r²SCAN gives ordered Sr0.75Ca0.25Ag2 (C2, no. 5) an E_f of -0.29 eV/atom.
BEEF-vdW predicts that CaNbO3 (R3c, no. 161) (remark: doubtful: it includes the strain energy of another functional's geometry) has an E_f of -2.85 eV/atom.
r2SCAN+D3(BJ) gives V3SnSe8 (P-3m1, no. 164) an E_f of -0.66 eV/atom.
HSE06 predicts that EuHg3 (P63/mmc) (remark: not the ground state; doubtful: it includes the strain energy of another functional's geometry) has an E_f of -0.42 eV/atom.
HSE06 predicts that In3Ga2PSb4 (Imm2, no. 44) (remark: doubtful: it includes the strain energy of another functional's geometry) has an E_f of -0.21 eV/atom.
r²SCAN gives BaSrPd2Te2 (Pc, no. 7) an E_f of -1.30 eV/atom.
MS2 gives hafnon (hafnium orthosilicate) an E_f of -3.36 eV/atom. In the lab, it shows a formation enthalpy of -2050.6 kJ/mol (hafnon (zircon structure), 298 K, drop solution calorimetry).
PBEsol+D3(BJ) gives MgCd3Te2Se2 (Cmm2, no. 35) an E_f of -0.50 eV/atom.
r2SCAN+SOC predicts that BaAuGa2 (Cmcm, no. 63) (remark: doubtful: it includes the strain energy of another functional's geometry) has an E_f of -0.60 eV/atom.
WC predicts that Fe3Co2Ni7 (Pmmm, no. 47) (remark: doubtful: it includes the strain energy of another functional's geometry) has an E_f of -0.07 eV/atom.
rMS-RPBEl predicts that Ti2Ni (Fd-3m, no. 227) (remark: doubtful: it includes the strain energy of another functional's geometry) has an E_f of -0.30 eV/atom. In the lab, Ti2Ni (Fd-3m) shows a formation enthalpy of -20 kcal/mol (298 K).
r2SCAN+rVV10 gives V4W5 (C2/m) (remark: doubtful: it includes the strain energy of another functional's geometry) an E_f of -0.09 eV/atom.
r²SCAN predicts that Mg3Zn3Se4O2 (R32, no. 155) has an E_f of -1.11 eV/atom.
PBEsol predicts that ordered W0.5Mo0.5Ge (P-6m2, no. 187) has an E_f of 0.01 eV/atom.
optB86b-vdW gives LaPtAuSi2 (P4/nmm, no. 129) (remark: doubtful: it includes the strain energy of another functional's geometry) an E_f of -0.95 eV/atom.
HSE06 predicts that Be3HgMgZnTe6 (Cm, no. 8) has an E_f of -0.49 eV/atom.